Calculated properties

| formula | space group | system | functional | hole mass (harmonic mean over directions) [m_e] |
|---|---|---|---|---|
| SrAl₂ZrO₆ | P4/mmm | - | r2SCAN+D3(BJ) | 0.815 |
| Hf₂TiS₆ | P3̄m1 | -0.8% biaxial strain in the (0001) plane | optB88-vdW | 0.577 |